Calculations on reacted O2 (turned into CH3O2 (with CH3 from the slab, on Si)) on a-SiO2 with CH3 bonded to surface Si at 4.1 groups/nm² (adsorption density 0.69 nm⁻²) with r2SCAN on r2SCAN+rVV10 geometries (remark: one small patch, and a learned potential made the glass; other products may be lower) yield a shift of the vacuum level by the adsorbate (relative to the adsorbate-free surface) of -0.04 eV.